Ge2Si4Ta2Ti in No. 21
functional: rSCAN
remark: doubtful: it includes the strain energy of another functional's geometry
energy of mixing ΔE_mix (reference states: Ta3Ge2Si4 and Ti3Ge2Si4, both in space group C222): -26.37 meV/atom